Computed values

Formula; Case; Theory; Remark; Bond length d(Ru-H) [Å]; min. Ru-Ru bond distance [Å]; Longest Ru-Ru bond distance [Å]
Ru(0001), with a quarter layer of O in hcp hollows (2×2); "surface Ru atom (bonded to H and 9 Ru; 1.2 Å below the adsorbate-free surface's top heavy atom; one of 2 alike) beside reacted AsH3 (split into As (on Ru) and 3 × H (on Ru)), coverage 0.99 per nm²"; r²SCAN+rVV10; other products may be lower; 1.88; 2.56; 2.72